compound, space group, case, theory, total-energy difference E − E_I-43d [meV per atom]
beta-silicon nitride, P63/m, initial structure: P63, GFN1-xTB (tight binding), -105.7